At the DFT (r2SCAN) level, FeGaAl (I4mm, #107) shows a reflectance at 450 nm of 54 %, a reflectance at 550 nm of 49 %, a reflectance at 633 nm of 52 % and a reflectance at 650 nm of 53 %.
According to DFT (r2SCAN), Hf2Ge (P-62m) has a reflectance at 450 nm of 45 %, a reflectance at 550 nm of 60 %, a reflectance at 633 nm of 57 % and a reflectance at 650 nm of 57 %.
At the DFT (r2SCAN) level, Cu$_{5}$Te$_{6}$ (C2/m, #12) shows a reflectance at 450 nm of 26 %, a reflectance at 550 nm of 70 %, a reflectance at 633 nm of 81 % and a reflectance at 650 nm of 83 %.
According to DFT (r2SCAN), NiP (Cmc21) has a reflectance at 450 nm of 50 %, a reflectance at 550 nm of 53 %, a reflectance at 633 nm of 53 % and a reflectance at 650 nm of 54 %.
According to DFT (r2SCAN), CePdSn (Pnma, #62) has a reflectance at 450 nm of 41 %, a reflectance at 550 nm of 48 %, a reflectance at 633 nm of 50 % and a reflectance at 650 nm of 49 %.
According to DFT (r2SCAN), CrFe$_{2}$Pt (P4/mmm, #123) has a reflectance at 450 nm of 65 %, a reflectance at 550 nm of 67 %, a reflectance at 633 nm of 65 % and a reflectance at 650 nm of 65 %.
According to DFT (r2SCAN), SrLa$_{5}$N$_{6}$ (C2/m, #12) has a reflectance at 450 nm of 21 %, a reflectance at 550 nm of 21 %, a reflectance at 633 nm of 21 % and a reflectance at 650 nm of 21 %.
According to DFT (r2SCAN), Pd$_{3}$AuB (C2/m, #12) has a reflectance at 450 nm of 49 %, a reflectance at 550 nm of 57 %, a reflectance at 633 nm of 62 % and a reflectance at 650 nm of 62 %.
At the DFT (r2SCAN) level, Pd$_{3}$CuAl$_{4}$ (P4/mmm, #123) shows a reflectance at 450 nm of 46 %, a reflectance at 550 nm of 43 %, a reflectance at 633 nm of 57 % and a reflectance at 650 nm of 62 %.
According to DFT (r2SCAN), Sc3Sn7 (Cmmm) has a reflectance at 450 nm of 62 %, a reflectance at 550 nm of 64 %, a reflectance at 633 nm of 66 % and a reflectance at 650 nm of 66 %.
According to DFT (r2SCAN), PaTcPO (P4/nmm, #129) has a reflectance at 450 nm of 41 %, a reflectance at 550 nm of 49 %, a reflectance at 633 nm of 53 % and a reflectance at 650 nm of 54 %.
At the DFT (r2SCAN) level, SrCaZnSn (F-43m) shows a reflectance at 450 nm of 60 %, a reflectance at 550 nm of 54 %, a reflectance at 633 nm of 56 % and a reflectance at 650 nm of 56 %.
At the DFT (r2SCAN) level, ScMgZrIr (F-43m, #216) shows a reflectance at 450 nm of 38 %, a reflectance at 550 nm of 40 %, a reflectance at 633 nm of 43 % and a reflectance at 650 nm of 45 %.
According to DFT (r2SCAN), Zr8O3N (C2/m) has a reflectance at 450 nm of 46 %, a reflectance at 550 nm of 50 %, a reflectance at 633 nm of 52 % and a reflectance at 650 nm of 53 %.
At the r2SCAN+rVV10 level, PtRhTe2 (R3m) shows a reflectance at 450 nm of 59 %, a reflectance at 550 nm of 62 %, a reflectance at 633 nm of 57 % and a reflectance at 650 nm of 57 %.
According to DFT (r2SCAN), ZrMoGa (Imma, #74) has a reflectance at 450 nm of 57 %, a reflectance at 550 nm of 57 %, a reflectance at 633 nm of 60 % and a reflectance at 650 nm of 60 %.
At the DFT (r2SCAN) level, LaPtGe (Imm2, #44) shows a reflectance at 450 nm of 48 %, a reflectance at 550 nm of 45 %, a reflectance at 633 nm of 44 % and a reflectance at 650 nm of 45 %.
According to DFT (r2SCAN), Mg$_{2}$ZnSn (P4/mmm, #123) has a reflectance at 450 nm of 80 %, a reflectance at 550 nm of 78 %, a reflectance at 633 nm of 68 % and a reflectance at 650 nm of 67 %.
According to DFT (r2SCAN), Pd$_{12}$PtSn$_{3}$ (P4/mmm, #123) has a reflectance at 450 nm of 61 %, a reflectance at 550 nm of 63 %, a reflectance at 633 nm of 63 % and a reflectance at 650 nm of 64 %.
At the DFT (r2SCAN) level, ScTaCoRu (P4mm, #99) shows a reflectance at 450 nm of 53 %, a reflectance at 550 nm of 50 %, a reflectance at 633 nm of 48 % and a reflectance at 650 nm of 49 %.
According to DFT (r2SCAN), HfNb$_{2}$Mo$_{8}$ (C2/m, #12) has a reflectance at 450 nm of 58 %, a reflectance at 550 nm of 60 %, a reflectance at 633 nm of 60 % and a reflectance at 650 nm of 61 %.
According to DFT (r2SCAN), ScNi$_{2}$Ge (Cmcm, #63) has a reflectance at 450 nm of 52 %, a reflectance at 550 nm of 51 %, a reflectance at 633 nm of 50 % and a reflectance at 650 nm of 51 %.
At the DFT (r2SCAN) level, Zr$_{3}$Pd$_{2}$In$_{3}$ (P-62m, #189) shows a reflectance at 450 nm of 49 %, a reflectance at 550 nm of 54 %, a reflectance at 633 nm of 55 % and a reflectance at 650 nm of 55 %.
According to DFT (r2SCAN), Ni$_{5}$CuSb$_{2}$ (I4/mmm, #139) has a reflectance at 450 nm of 44 %, a reflectance at 550 nm of 53 %, a reflectance at 633 nm of 60 % and a reflectance at 650 nm of 61 %.